Within PET-OMAD-S (machine-learned potential), Zr₄N₄TeSe in C2/m is found to have an aggregate shear-wave velocity VS of 3.264 km s⁻¹ and a θD from elastic constants of 433.3 K.
Within r2SCAN, Se substituting for S (next to 1 Ca and 3 Mo) in CaMo6S8 in R-3 (1 in 16) is found to have a substitutional energy of 0.63 eV.
A (110)-oriented surface of Mn₂CoSn in F4̄3m (slab thickness = 8.4 Å) was studied in LDA (remark: doubtful: the cells may be in different spin or electronic states, so their differences needn't come from the stated change), where its magnetic moment per atom equals 1.85 μ_B/atom.
Within r²SCAN+D3(BJ), a N-on-O substitution (NO) (next to 4 Lu) in pyrochlore Lu₂Ir₂O₇ (1/28 substitution) is found to have a density of states within about 0.4 eV of the Fermi energy of 0.433 states/eV per atom.
Within r2SCAN, a neutral vacancy on the As sublattice (VAs) in Ba₂HgAsBi in Cc (30 atoms/cell) is found to have a maximum atomic displacement in the host lattice of 0.502 angstrom.
Co3NiCu3 in Imm2 was studied in r2SCAN, where its B0 equals 189 GPa.
Within PBEsol, Nb substituting for Sn in rock-salt SnSe in Fm-3m (12.5% Nb) (remark: doubtful: the moment doesn't fit the electron count, so bands are partly filled on this k-mesh) is found to have a total magnetization of the cell of 2.5 Bohr magnetons and a largest local magnetic moment (spin contribution) of 1.569 Bohr magnetons.
Within WC, a Li-on-Na substitution (LiNa) (4-fold site) in Na₂Ga₂O₂SSe in Pm (1/8 substitution) is found to have a calculated largest spacing between adjacent energy levels near the Fermi level of 2.448 eV and a calculated electronic gap between occupied and empty levels of 2.448 eV.